First-principles data

crystal  space group  case  functional  remark  result
polar orthorhombic (Pca21) ZrO2  -  (101) film at +3% biaxial strain, uniform polarization reversal through the tetragonal structure  r2SCAN+rVV10  the tetragonal structure is distorted  average relative displacement of anions and cations on polarization reversal 0.477 Å; effective charge of an anion over its travel -1.92 e
hafnium zirconium oxide (HfZrO$_4$)  Pc  Al–Ta defect pair (AlZr–TaHf), polar orthorhombic phase, Hf and Zr in alternate (001) planes, charge -1, spin 1/2, about C1 symmetry, nucleus: Ta with 7 O at 2.01 to 2.29 Å, part of the defect and with the most spin  PBEsol on HSE06 geometries  -  Voronoi atomic spin population ρ 0.543 electrons
near-interfacial O_i defect in an a-HfO$_2$/a-InGa$_3$Zn$_2$O$_8$ stack  -  0.0 Å into the amorphous HfO2 from interface 2, bonded to 2 O at charge +2, bonded to 2 Hf + 1 In + 1 Zn at charge -2, Fermi level at the VBM of amorphous InGa3Zn2O8, against O2 molecules  HSE06  one site in one model; includes a wider rearrangement of the stack; the defect moves or rebonds away from this site; not converged with the cell's size; not checked against measurements  defect formation energy in charge state -1 2.64 eV; defect formation energy in charge state -2 4.16 eV
freestanding (0001)-oriented α-Al$_2$O$_3$ (corundum structure, R$\bar{3}$c) film 7 cation layers thick  -  indexed on a 4.8 × 4.8 × 13.0 Å cell, 2×2 cell, bare, doped with 2 Ca for Al and 1 O vacancy per 78 Å² cell, dopants in the second cation layer  r2SCAN on r2SCAN+rVV10 geometries  the same calculation in r2SCAN+rVV10 missed its lab check; includes a lasting rearrangement of the host with the dopants in the middle  Ca segregation energy relative to the film centre, negative when favourable -0.853 eV per Ca
Pd_5 on single-layer MoTe$_2$  -  unreacted with the surface  r2SCAN+rVV10  this method missed its lab check  heaped or upright form energy, taken relative to the flat-lying form -0.07 eV
clean InP(110)  -  band of the rock of CH3 bonded to Si (the 2nd highest in wavenumber of 4 such; 2 modes per cell) at the reacting site after the step SiMe3(NMe2) → SiMe3* + NMe2*, 1.5 nm² cell  r2SCAN+rVV10  not checked against measurements; the product may have lower forms  infrared band strength per cell for out-of-plane polarisation 46 km/mol
α-cristobalite SiO$_2$(101) with a single-silanol density of 4.9 nm⁻²  -  band of the rock of CH3 bonded to C (mixed with the C-C stretch of CH3 bonded to C; 2 modes per cell) at the reacting site after the step O-H* + Ru(EtCp)(dmpd) → O-Ru(EtCp)* + Hdmpd (dmpd = 2,4-dimethylpentadienyl), 1.6 nm² cell  r2SCAN+rVV10  such values missed their lab check in r2SCAN+rVV10; the product may have lower forms  position of the band's lowest-lying mode in the harmonic approximation 1069 1/cm; position of the band's highest-lying mode in the harmonic approximation 1093 1/cm
isolated Zn atom on a single WSe$_2$ layer  -  -  PBEsol  the same calculation in r2SCAN+rVV10 missed its lab check on metal adatoms  adsorption energy relative to the free atom (negative = bound) -0.145 eV